formula; symmetry; theory; net magnetization [μB/atom]
Ba3Bi4O12; Im-3m; r²SCAN; 0.00